Calculated properties

Within r2SCAN, EuOs2P2 (I4/mmm, No. 139) is found to have an rms displacement of Eu along c at 298 K of 0.082 angstrom, an rms thermal displacement of Eu atoms normal to the c axis at 298 K of 0.104 angstrom, an rms displacement of Os along c at 298 K of 0.112 angstrom, an rms thermal displacement of Os atoms normal to the c axis at 298 K of 0.054 angstrom, an rms displacement of P along c at 298 K of 0.091 angstrom and an rms thermal displacement of P atoms normal to the c axis at 298 K of 0.075 angstrom.
Within r²SCAN+rVV10, SrMnGe (P4/nmm, No. 129) is found to have an rms displacement of Sr along c at 298 K of 0.099 angstrom, an rms thermal displacement of Sr atoms normal to the c axis at 298 K of 0.093 angstrom, an rms displacement of Mn along c at 298 K of 0.091 angstrom, an rms thermal displacement of Mn atoms normal to the c axis at 298 K of 0.094 angstrom, an rms displacement of Ge along c at 298 K of 0.099 angstrom and an rms thermal displacement of Ge atoms normal to the c axis at 298 K of 0.084 angstrom.
zabuyelite (Li2CO3) (C2/c) was studied in r2SCAN, where its rms vibrational amplitude of O in the a direction at 298 K equals 0.099 angstrom, its b-axis RMS displacement of O at 298 K equals 0.093 angstrom and its rms displacement of O along c at 298 K equals 0.144 angstrom.
Within r2SCAN, BaS4O13 (C2/c) is found to have an rms vibrational amplitude of O in the a direction at 298 K of 0.153 angstrom, a b-axis RMS displacement of O at 298 K of 0.161 angstrom and an rms displacement of O along c at 298 K of 0.169 angstrom.
columbite-type NiV2O6 was studied in r²SCAN+U, where its rms vibrational amplitude of O in the a direction at 298 K equals 0.074 angstrom, its b-axis RMS displacement of O at 298 K equals 0.076 angstrom and its rms displacement of O along c at 298 K equals 0.071 angstrom.
hexagonal CsNiF3 (P6_3/mmc, No. 194) was studied in r²SCAN+U, where its rms displacement of Cs along c at 298 K equals 0.201 angstrom, its rms thermal displacement of Cs atoms normal to the c axis at 298 K equals 0.136 angstrom, its rms displacement of Ni along c at 298 K equals 0.110 angstrom, its rms thermal displacement of Ni atoms normal to the c axis at 298 K equals 0.121 angstrom, its rms displacement of F along c at 298 K equals 0.134 angstrom and its rms thermal displacement of F atoms normal to the c axis at 298 K equals 0.137 angstrom.
Cs4Zn3F10 (Cmce, No. 64) was studied in r2SCAN, where its rms vibrational amplitude of F in the a direction at 298 K equals 0.136 angstrom, its b-axis RMS displacement of F at 298 K equals 0.135 angstrom and its rms displacement of F along c at 298 K equals 0.150 angstrom.
Zr3Fe2Si3 (Cmcm, No. 63) was studied in r2SCAN, where its rms vibrational amplitude of Si in the a direction at 298 K equals 0.065 angstrom, its b-axis RMS displacement of Si at 298 K equals 0.075 angstrom and its rms displacement of Si along c at 298 K equals 0.066 angstrom.
ScOF (P2_1/c, No. 14) was studied in r2SCAN, where its rms vibrational amplitude of F in the a direction at 298 K equals 0.088 angstrom, its b-axis RMS displacement of F at 298 K equals 0.102 angstrom and its rms displacement of F along c at 298 K equals 0.105 angstrom.
Within r²SCAN+rVV10, Be2(BO3)(OH)·H2O (P1, No. 1) is found to have an rms vibrational amplitude of Be in the a direction at 298 K of 0.070 angstrom, a b-axis RMS displacement of Be at 298 K of 0.071 angstrom, an rms displacement of Be along c at 298 K of 0.099 angstrom, an rms vibrational amplitude of H in the a direction at 298 K of 0.156 angstrom, a b-axis RMS displacement of H at 298 K of 0.155 angstrom and an rms displacement of H along c at 298 K of 0.146 angstrom.
Pr2Te4O11 (C2/c, No. 15) was studied in r2SCAN, where its rms vibrational amplitude of Pr in the a direction at 298 K equals 0.071 angstrom, its b-axis RMS displacement of Pr at 298 K equals 0.083 angstrom, its rms displacement of Pr along c at 298 K equals 0.087 angstrom, its rms vibrational amplitude of Te in the a direction at 298 K equals 0.089 angstrom, its b-axis RMS displacement of Te at 298 K equals 0.088 angstrom and its rms displacement of Te along c at 298 K equals 0.086 angstrom.
Within r2SCAN, Sr6AlIr2O12 (C2/m, No. 12) is found to have an rms vibrational amplitude of Sr in the a direction at 298 K of 0.081 angstrom, a b-axis RMS displacement of Sr at 298 K of 0.081 angstrom, an rms displacement of Sr along c at 298 K of 0.069 angstrom, an rms vibrational amplitude of Al in the a direction at 298 K of 0.060 angstrom, a b-axis RMS displacement of Al at 298 K of 0.060 angstrom and an rms displacement of Al along c at 298 K of 0.067 angstrom.